Formula & Symmetry & Case & Method & Remark & Result \\
\hline
ordered AlAs$_{0.8}$Sb$_{0.2}$ & No. 119 & +1% uniaxial strain parallel to [001] & PBEsol & without LO-TO splitting & top optical phonon 374 cm⁻¹ \\
Y2B3C & Imm2 & - & MACE-MPA-0 (machine-learned potential) & - & shear modulus (Hill average) 134.4 GPa; Young's modulus (Hill average) 321.9 GPa; highest zone-centre vibration of the computed cell 681.6 cm⁻¹; Poisson's ratio (Hill average) 0.198; longitudinal speed of sound in a polycrystal 8.060 km/s; transverse speed of sound in a polycrystal 4.947 km/s \\